Crystal; Symmetry; Case; Functional; Remark; Result
CaCuCl4; -; sheet; MACE-MPA-0 (machine-learned potential); -; lowest optical phonon at the zone centre (negative if imaginary) -124.5 cm⁻¹
In3ScAl2N6; P31m; -2.4% uniaxial strain along [11-20], other dimensions held; PBE; without LO-TO splitting; highest zone-center phonon frequency 684 cm⁻¹
TiSi2O6; C2; under 7.5 GPa pressure; optB88-vdW; -; calculated band gap 4.4 eV
Ti2P3I3; Pm; at the lattice parameters of Hf2P3I3; r2SCAN+D3(BJ); -; calculated band gap 0.0 eV
MoTa; Cmmm; -; PBE; -; longest distance from Mo to its first shell of neighbours 2.838 Å
GeBiSbSe4; -; nanosheet; PBEsol; without LO-TO splitting; highest zone-center phonon frequency 204 cm⁻¹
LuGaAl2O6; R3; -; RPBE; -; hole mass (harmonic mean over directions) 3.073 m_e
Na2EuCP2; P21/c; -; PBE+U; -; largest spin moment on one atom 6.700 μB